DFT results

crystal	symmetry	functional	T_c (anisotropic Eliashberg, r2SCAN) [K]
zirconium gallium oxide Zr₃GaO	Cmcm	anisotropic Eliashberg theory in r2SCAN	1.0